{"formula": "bare wurtzite ZnO(10-10)", "case": "ordered monolayer of the thiol C11H25NS (R-SH → RS* + H*, R = 11-aminoundecyl, H* on a surface anion), 3.98 molecules per nm², 2 per cell", "xc": "BEEF-vdW on rev-vdW-DF2 geometries", "remark": "this kind of calculation missed its lab check; such changes were mostly too negative", "change in work function on coating (the step in the vacuum level, with no band bending) [eV]": -0.17}
{"formula": "acid dissociation [Co(C6H6O7)(H2O)3]⁺ ⇌ [Co(C6H5O7)(H2O)3] + H⁺ in water", "case": "ligand, in any protonation state: citrate", "xc": "ωB97M-V/SMD//B3LYP-D4 with 12 explicit outer waters", "remark": "this method missed its lab check; the method's mean absolute error on like measurements is 1.6 log units; a species may have a lower form", "pKa at 25 °C": 0.1, "standard Gibbs energy of reaction at 25 °C [kJ/mol]": 0.5}
{"formula": "HfZrO4", "sg": "Pc", "case": "sulfur atom occupying an oxygen lattice site (S_O), polar orthorhombic phase, Hf and Zr in alternate (001) planes, charge +1, spin 1/2, on the O site with 2 Hf and 1 Zr at a mean 2.11 Å, about C1 symmetry, nucleus: S with 2 Hf at 2.37 to 2.47 Å, 1 Zr at 2.50 Å and 2 O at 2.60 to 2.65 Å, part of the defect and with the most spin", "xc": "PBEsol on HSE06 geometries", "remark": "this charge is never the stable one; the isotropic part lacks core polarization", "isotropic ³³S hyperfine coupling a [MHz]": 24.8, "axial ³³S hyperfine coupling b (A∥ = a + 2b) [MHz]": 58.6}
{"formula": "product complex of the gas-phase ligand exchange Sb(N(CH3)2)3 + Al(CH3)3 → Sb(N(CH3)2)2(CH3) + Al(N(CH3)2)(CH3)2", "case": "total electron spin 0", "xc": "ωB97X-D3(BJ)", "Al-N distance (bond that the reaction forms) [Å]": 1.87, "Al-N Mayer bond order (bond that the reaction forms)": 0.75}
{"formula": "amorphous Ga-Zn oxide (Ga:Zn = 1:1)", "case": "15 O atoms (those within 4 Å of the defect) at an O vacancy holding one H (charge -1; as H on metal; the missing O was bonded to 1 Ga and 3 Zn; nearest metals Zn at 1.7 Å, Ga at 1.7 Å, Zn at 1.8 Å, Zn at 2.1 Å and Zn at 3.7 Å)", "xc": "DFT (r2SCAN)", "remark": "not checked against measurements; a learned potential made the glass; it may ionize in a larger cell; metals trap two of the electrons; without the cell's charged background, about 0.2 eV higher per unit of positive charge", "mean initial-state O 1s binding-energy shift (relative to the same atoms without the defect) [eV]": -0.16}
{"formula": "reaction Ru(acac)2(CO)2* → Ru(CH3C(O)CC(CH3)O)(acac)(CO)2* + H* on Al-terminated RuAl(100) precovered with 4.3 C2H5 per nm²", "case": "1.61 nm² cell, acac: acetylacetonate", "xc": "rev-vdW-DF2", "remark": "this method missed its lab check on clean surfaces' barriers; it binds differently on the clean surface", "energy of the transition state less that on the clean surface, both relative to the gas [eV]": 2.06}
{"formula": "a-HfO2 surface at a coverage of 6.7 OH/nm²", "case": "band of the O-H stretch of OH bonded to two Hf (the lower in wavenumber of 2 such; one mode per cell) at the reacting site before the step O-H* + O-HfCl3* → (O)2HfCl2* + HCl (earlier: HfCl4 binds at O-H and loses Cl as HCl), 1.2 nm² supercell", "xc": "rev-vdW-DF2", "remark": "one small patch, and a learned potential made the glass", "mean length of the stretching bonds [Å]": 0.976}
{"formula": "amorphous SiO2 with a surface OH concentration of 4.1 × 10¹⁴ cm⁻²", "case": "etch step (*O)SiF3 + HCl(g) + NH3(g) → *OH + NH3(g) + SiClF3(g) (HCl breaking the last Si-O back bond, with NH3 as the proton's relay; once the site has reacted with 2 HF), scission of the 1.60 Å bond at the Si with starting bonds Si-F 1.56, 1.57, 1.57 Å and Si-O 1.60 Å, in-plane cell area 1.45 nm²", "xc": "HSE06-D3(BJ)//r²SCAN+rVV10 with a ωB97M-V cluster correction", "remark": "r2SCAN+rVV10 missed its lab check on barriers; a barrierless path may exist; a higher saddle may lie on the way; a proton is already shared or passed in the adsorbed state; one patch of a glass that a learned potential made; one site of one small amorphous model; the saddle covers only a later part of the step; the surface is metastable, as it has a lower form", "activation barrier (from the adsorbed state) [eV]": 1.29, "overall barrier (largest rise from any state to a later one, desorption included) [eV]": 1.99}
{"formula": "clean InSb (110)", "case": "reaction SiH4(g) → SiH3* + H* (dissociative adsorption; SiH3 goes to the Sb atom and H to the In atom) at two bonded surface atoms (bare In and bare Sb), surface cell area 1.80 nm²", "xc": "rev-vdW-DF2//r²SCAN+rVV10", "remark": "r2SCAN+rVV10 missed its lab check on barriers", "activation barrier (from the adsorbed state) [eV]": 1.32, "transition-state energy (relative to the separated reactants) [eV]": 1.06, "reverse barrier [eV]": 0.32, "overall barrier (largest rise from any state to a later one) [eV]": 1.32}
{"formula": "amorphous In-Zn oxide (In:Zn = 1:1)", "case": "O atom (neighbours Zn at 2.03 Å (which has 4 O), In at 2.12 Å (6 O), In at 2.12 Å (5 O), In at 2.54 Å (5 O)), defect-free, quenched sample 5, 1 eV broadening, energy scale calibrated to ZnO's measured peak", "xc": "LAK with a full core hole on r²SCAN geometries", "remark": "such values missed their lab check; a learned potential made the glass", "onset of the O K-edge absorption (where the cross-section reaches 0.25 Mb) [eV]": 531.29, "centroid of the O K-edge absorption (over 528 to 548 eV) [eV]": 538.43, "peak energy of the O K-edge absorption (1st of 3 peaks) [eV]": 533.5, "peak energy of the O K-edge absorption (2nd of 3 peaks) [eV]": 537.6, "peak energy of the O K-edge absorption (3rd of 3 peaks) [eV]": 542.2}
{"formula": "amorphous In-Zn-O with In:Zn = 5:1", "case": "O atom (bonded to 3 In; 3.62 Å from the defect) at two interstitial H from a split H2 (charge 0; as one H on metal and a hydroxyl; the metals nearest to either H are In at 1.8 Å, Zn at 2.3 Å, Zn at 2.4 Å, In at 2.8 Å and In at 2.8 Å)", "xc": "LAK on r²SCAN geometries", "remark": "such values missed their lab check; a learned potential made the glass", "quadrupole coupling C_Q of ¹⁷O [MHz]": -3.32}
{"formula": "amorphous In-Ga-O with In:Ga = 2:1", "case": "O atom (bonded to 2 In and 2 Ga; 2.85 Å from the defect) at an O vacancy holding two H (charge 0; as two H on metals; the missing O was bonded to 1 In and 2 Ga; nearest metals Ga at 1.9 Å, Ga at 2.0 Å, In at 2.5 Å, In at 3.1 Å and In at 3.3 Å)", "xc": "DFT (r2SCAN)", "remark": "such values missed their lab check; a learned potential made the glass", "quadrupole coupling C_Q of ¹⁷O [MHz]": -2.57, "field-gradient asymmetry η": 0.80}
{"formula": "W_2 on bare La2O3(0001) (hexagonal phase)", "case": "lowest-energy structure found, unreacted with the surface", "xc": "HSE06+D3(BJ)//r²SCAN+rVV10", "remark": "the same calculation in r2SCAN+rVV10 missed its lab check", "binding energy per atom against isolated adatoms (positive if bound) [eV]": 1.44, "energy to detach one atom as an isolated adatom [eV]": 2.89, "binding energy per atom against free atoms (positive if bound) [eV]": 3.65}
{"formula": "hydroxylated (001)-oriented monoclinic ZrO2 surface with 7.5 × 10¹⁴ bridging OH/cm²", "case": "band of the bend of OH bonded to two Zr (the 3rd highest in wavenumber of 4 such; 3 modes per cell) at the reacting site before the step O-H* + SiMe3(NMe2) → O-SiMe3* + HNMe2, 1.1 nm² supercell", "xc": "r²SCAN+rVV10", "remark": "such values missed their lab check in r2SCAN+rVV10; less sure, as it couples to atoms that were held", "harmonic wavenumber of the band's lowest mode [cm-1]": 570, "harmonic wavenumber of the band's highest mode [cm-1]": 586}
{"formula": "excess Y atom in non-crystalline LaAlO3", "case": "charge state +3, averaged over the lowest-energy site in each cell", "xc": "DFT (r2SCAN)", "remark": "this method missed its lab check; a learned potential made the glass", "distance from Y to its nearest atom [Å]": 2.19}
{"formula": "a-InGaZnO (In:Ga:Zn = 10:1:1)", "case": "O atom (bonded to 3 In; 2.53 Å from the defect) at interstitial H (charge -1; as H on metal; nearest metals In at 1.7 Å, In at 2.0 Å, In at 3.1 Å, In at 3.5 Å and Ga at 3.7 Å)", "xc": "LAK on r²SCAN geometries", "remark": "such values missed their lab check; a learned potential made the glass; usually not the lowest form at this charge", "quadrupole coupling C_Q of ¹⁷O [MHz]": 3.34}
{"formula": "clean (111) surface of iridium", "case": "band of the C-H stretch of CH bonded to two C and Ir (the higher in wavenumber of 2 such; 4 modes per cell) at the reacting site after the step RuCp2 → Ru(C5H5)* + C5H5*, 1.0 nm² supercell", "xc": "DFT (PBEsol)", "remark": "not checked against measurements; the product may have lower forms", "infrared intensity (per cell, field normal to the surface) [km/mol]": 1.4}
{"formula": "the reaction Ru(acac)2(CO)2* → Ru(CH3C(O)CHC(CH2)O)(acac)(CO)2* + H* on Ru(10-11)", "case": "acac: acetylacetonate", "xc": "r²SCAN+rVV10//rev-vdW-DF2", "remark": "the same calculation in rev-vdW-DF2 missed its lab check; close to its periodic image, so may depend on the cell's size", "activation barrier from the adsorbed reactant [eV]": 0.11, "energy of the transition state relative to the gas-phase reactant [eV]": -5.38}
{"formula": "wurtzite AlN", "case": "palladium atom occupying an aluminum lattice site (Pd_Al), charge -1, spin 1, about Cs symmetry, nucleus: Al with 4 N at 1.81 to 1.90 Å, 3.16 Å from the atom with the most spin, mean of 2 alike", "xc": "hybrid DFT (HSE06)", "quadrupole coupling eQVzz/h of ²⁷Al [MHz]": -5.91, "field-gradient asymmetry η": 0.25, "net spin on the atom (in its Voronoi cell) [electrons]": -0.001}
{"formula": "gaseous SiF(NH2)", "case": "name: amidofluorosilicon", "xc": "binary-encounter-Bethe (BEB) theory on G0W0 levels//ωB97X-D3(BJ)", "remark": "not checked against measurements", "electron energy at the peak of the ionization cross section [eV]": 79}
{"formula": "a-InGaZnO (In:Ga:Zn = 5:1:6)", "case": "O atom (neighbours In at 2.03 Å (which has 5 O), In at 2.08 Å (3 O), In at 2.09 Å (5 O); 2.55 Å from the defect) at an O vacancy (charge 0; the missing O was bonded to 3 In; nearest metals In at 1.5 Å, In at 2.2 Å, In at 2.6 Å, In at 3.5 Å and Zn at 3.5 Å), broadening width 1 eV, energies corrected to reproduce the experimental peak in ZnO", "xc": "r²SCAN with a full core hole", "remark": "not checked against measurements; a learned potential made the glass; includes a lasting rearrangement of the glass", "peak cross-section of the O K-edge absorption (1st of 4 peaks) [Mb]": 0.73, "peak cross-section of the O K-edge absorption (2nd of 4 peaks) [Mb]": 0.59, "peak cross-section of the O K-edge absorption (3rd of 4 peaks) [Mb]": 0.60, "peak cross-section of the O K-edge absorption (4th of 4 peaks) [Mb]": 0.50}
{"formula": "hexagonal VSi2", "sg": "P6222", "case": "randomly distributed Si vacancies, defect site fraction 12.2/100 overall, 18% on Si sites, spin-polarized with FM initial guess", "xc": "r²SCAN on PBEsol geometries", "remark": "the lattice partly rebuilt itself on relaxing; a cell changed shape, which a film might not allow; this functional tends to overestimate metals' moments", "density of states at the Fermi level [states/(eV atom)]": 0.52}
{"formula": "amorphous In-Ga-O with In:Ga = 1:2", "case": "O atom (of a hydroxyl; neighbours Ga at 1.97 Å (which has 4 O), In at 2.21 Å (6 O), In at 2.42 Å (6 O); H at 0.995 Å; 1.0 Å from the defect) at interstitial H (charge +1; as a hydroxyl; nearest metals Ga at 2.3 Å, In at 2.6 Å, In at 2.6 Å, Ga at 2.7 Å and Ga at 2.7 Å), broadening width 1 eV, energies corrected to reproduce the experimental peak in ZnO", "xc": "LAK with a full core hole on r²SCAN geometries", "remark": "not checked against measurements; a learned potential made the glass", "peak cross-section of the O K-edge absorption (1st of 2 peaks) [Mb]": 1.21, "peak cross-section of the O K-edge absorption (2nd of 2 peaks) [Mb]": 1.36}
{"formula": "Cl/Si(100)-(2×1) (two Cl per dimer, one on each atom)", "case": "one impact of a neutral 5 eV F atom, incident at 0° to the surface normal, trajectory 1.91 Å and 0.14 Å from two Si atoms at depths of 1.2 Å and 2.5 Å below the top respectively, 0 K slab", "xc": "r²SCAN molecular dynamics", "remark": "the total energy wasn't well conserved; one trajectory, not a mean", "kinetic energy of the atoms that stay (at the run's end, after 296 fs) [eV]": 2.99, "gain in potential energy (at the run's end, after 296 fs) [eV]": 1.14, "energy carried off by the damping that stands for the surrounding solid (at the run's end, after 296 fs) [eV]": 0.87}